otherwise H-covered Ge(110), band of the bend of GeH bonded to three Ge (4 modes per cell) at the reacting site after the step SiH2Cl2(g) → SiHCl2* + H* (at two bonded surface atoms (bare Ge and bare Ge)), 1.4 nm² cell by DFT-PBEsol (remark: not checked against measurements; the product may have lower forms) → IIR per cell (E ⊥ surface) 1.5 km/mol
Ru(0001) precovered with one monolayer of H in threefold fcc hollows, (dimethylamino)trimethylsilane adsorbed, slab cell with a surface area of 1.01 nm² by r²SCAN+rVV10 → minimum interatomic distance between H of the adsorbed molecule and Ru of the substrate surface 2.95 Å, total Bader charge of the adsorbed molecule 0.04 e
AuAl2 (Fm-3m), C trapped at a vacancy of Au, C next to 6 Al by r²SCAN+rVV10 on rescaled r²SCAN geometries (remark: not checked against measurements) → Eb of interstitial C to the vacancy (no ZPE, Eb > 0 for attraction) 2.74 eV, C–vacancy binding energy (relative to interstitial C, positive for attraction, with r2SCAN ZPE correction) 2.79 eV
NiSi (Pnma), suspended (010)-oriented film, 0.67 nm in thickness,, 4-atomic-layer slab, ordered N adsorption on the top side at a coverage of 3.5 × 10¹⁴ atoms/cm², conduction along [001] at 300 K by DFT-r2SCAN (remark: not checked against measurements) → G_ball/W (ΔEF = -0.2 eV) 3.13 G₀/nm, G_ball/W (ΔEF = -0.1 eV) 2.65 G₀/nm, G_ball/W (ΔEF = +0.1 eV) 3.18 G₀/nm, G_ball/W (ΔEF = +0.2 eV) 3.05 G₀/nm